Calculated properties

hybrid DFT (HSE06) gives RhPS [P2₁3] a theoretical density of 6.209 g/cm3, a nearest-neighbor distance averaged over all atoms of 2.201 Å, a lattice constant a of 5.620 Å and a mean separation ⟨d⟩ between phosphorus and its 4 closest neighbors of 2.284 Å. When RhPS (pyrite type) is measured, the density is 6.14 g/cm³ (298 K, X-ray density).
optB86b-vdW gives the MnAl₆Si₂(101̄0) surface [P6̄2m] (17.7 Å thick) (remark: doubtful: it includes the strain energy of another functional's geometry) an E_surf of 1.15 J/m2.
hybrid DFT (HSE06) gives rock-salt SnTe [Fm-3m] a computed largest gap near EF of 0.262 eV and a computed gap between the highest occupied and lowest unoccupied levels of 0.262 eV. As measured, it has a band gap of 0.18 eV (NaCl type, at L).
MS0 predicts that Na substituting for Zr in ZrPd3Ge2 [Pmc21] (1 in 4) has a mean density of states in a window of roughly ±0.4 eV centred on EF of 0.439 states/eV per atom.
DFT (LDA) gives Te substituting for Ta in M-type LuTaO4 [C2/c] (1 in 4) a total magnetic moment per cell of 0.981 Bohr magnetons and a maximum local spin moment of 0.193 Bohr magnetons.
hybrid DFT (HSE06) predicts that alpha-Ge₃N₄ has an E_form of -0.09 eV atom⁻¹. In experiments on Ge3N4 (phase not stated), the formation enthalpy is -15.1 kcal/mol (298 K).
SOGGA gives the Ti₂CoZn(110) surface [P4/mmm] (10.6 Å thick) (remark: doubtful: it includes the strain energy of another functional's geometry) an E_surf of 2.11 J/m2.
DFT-PBEsol predicts that Mo₃IrPt₂ [P2/m] has an E_form of -0.37 eV atom⁻¹.